{"compound": "CH2C(O)CHC(CH)O/Rh(211)", "method": "RPBE//rev-vdW-DF2", "remark": "the same calculation in rev-vdW-DF2 missed its lab check", "formation energy (gas-phase references: CH4, H2O, H2) [eV]": 7.46}